First-principles data

Formula & Symmetry & Case & Theory & Remark & Surface energy γ [J/m^2] \\
\hline
monoclinic strontium orthogermanate (010) & P2$_1$/m & 14.6 Å slab & SevenNet-l3i5 (machine-learned potential) & - & 0.51 \\
AuCu & Pm-3m & (110) surface, 10.8 Å film & r2SCAN & - & 1.15 \\
BaAuSn3 & I4mm & (100) surface, 5.0 Å film & r2SCAN & - & 0.49 \\
tetragonal CuIn$_2$AsSe$_2$ (100) & I$\bar{4}$m2 & 8.4 Å slab & r2SCAN & - & 0.48 \\
orthorhombic dititanium carbide (100) & Pnma & 14.9 Å slab & r2SCAN+D3(BJ)-ATM & - & 3.06 \\
rhombohedral KLuO$_2$ (11$\bar{2}$0) & R$\bar{3}$m & 5.0 Å slab & PBEsol & - & 1.38 \\
tetragonal Ti$_5$In$_2$Sb (100) & I4/mmm & 6.2 Å slab & WC & doubtful: it includes the strain energy of another functional's geometry & 1.58 \\
tetragonal TaAu$_2$Cu (110) & P4mm & 4.1 Å slab & HSE06 & doubtful: it includes the strain energy of another functional's geometry & 1.55 \\
orthorhombic Pt$_4$Pd$_3$ (010) & Immm & 5.9 Å slab & LDA & doubtful: it includes the strain energy of another functional's geometry & 2.51 \\
TaB2 & I41/amd & (100) surface, 9.5 Å film & BEEF-vdW & doubtful: it includes the strain energy of another functional's geometry & 2.61 \\
hexagonal V$_4$InC$_2$Sb (11$\bar{2}$0) & P$\bar{6}$m2 & 6.1 Å slab & r2SCAN+SOC & doubtful: it includes the strain energy of another functional's geometry & 1.97 \\
WRu3 & I4/mmm & (100) surface, 9.5 Å film & HSE06 & doubtful: it includes the strain energy of another functional's geometry & 3.41 \\
rhombohedral GaBiTe$_2$ (10$\bar{1}$0) & R$\bar{3}$m & 3.8 Å slab & LDA & doubtful: it includes the strain energy of another functional's geometry & 0.51 \\
monoclinic Sr$_2$ZnNAs (100) & P2$_1$/m & 6.5 Å slab & r2SCAN & - & 0.63 \\
monoclinic W$_5$Ag$_2$ (110) & C2/m & 8.7 Å slab & HSE06 & doubtful: it includes the strain energy of another functional's geometry & 2.90 \\
rhombohedral Sc$_2$Rh$_4$ZnSn (10$\bar{1}$0) & R$\bar{3}$m & 3.8 Å slab & r2SCAN & - & 1.88 \\
orthorhombic Bi$_3$InTe$_6$ (010) & Cmc2$_1$ & 7.6 Å slab & PBEsol & - & 0.25 \\
orthorhombic copper germanium telluride (010) & Imm2 & 6.3 Å slab & r2SCAN & - & 0.34 \\
tetragonal RhGa$_3$ (100) & P4$_2$/mnm & 9.7 Å slab & PBEsol & - & 1.53 \\
monoclinic WMo$_{10}$ (100) & C2/m & 4.8 Å slab & EAM (force field) & - & 2.34 \\
tetragonal La$_5$AgIn$_4$ (110) & P4/mmm & 7.8 Å slab & r2SCAN & - & 0.82 \\
monoclinic Ru$_3$CoNi$_2$ (010) & Cm & 3.9 Å slab & MACE-MPA-0 (machine-learned potential) & - & 2.50 \\
hexagonal Pt$_3$In (0001) & P6$_3$/mmc & 11.5 Å slab & HSE06 & doubtful: it includes the strain energy of another functional's geometry & 1.43 \\
orthorhombic BFO (001) & - & 5.4 Å slab & PET-OMat-S (machine-learned potential) & not the ground state & 0.43 \\